{"formula": "CuGeSTe", "sg": "R3m", "xc": "PBE", "remark": "doubtful: it includes the strain energy of another functional's geometry", "formation energy [eV atom⁻¹]": -0.03}
{"formula": "ruthenium cobalt iridium silicide RuCo2IrSi8", "sg": "R3m", "xc": "PET-OMat-S (machine-learned potential)", "formation energy [eV atom⁻¹]": -0.41}
{"formula": "intermetallic Ru2RhNi", "sg": "P3m1", "xc": "PET-OMat-S (machine-learned potential)", "formation energy [eV atom⁻¹]": 0.05}
{"formula": "PNbS4", "sg": "I-4", "xc": "PBE+D3(BJ)", "formation energy [eV atom⁻¹]": -0.41}
{"formula": "Cd3BiPAs2", "sg": "P-6m2", "xc": "PET-OMat-S (machine-learned potential)", "formation energy [eV atom⁻¹]": 0.09}
{"formula": "In3P2As", "sg": "Cm", "case": "Cm order with 44% unlike pairs", "xc": "PBEsol+D3", "formation energy [eV atom⁻¹]": -0.20}
{"formula": "Pb4S3Te", "sg": "R-3m", "xc": "LDA", "remark": "doubtful: it includes the strain energy of another functional's geometry", "formation energy [eV atom⁻¹]": -0.52}
{"formula": "NaBiTi2O6 (NBT)", "sg": "P4mm", "xc": "r2SCAN", "remark": "doubtful: it relaxed to a cell whose proportions differ from the given one's by over 8%", "formation energy [eV atom⁻¹]": -2.67}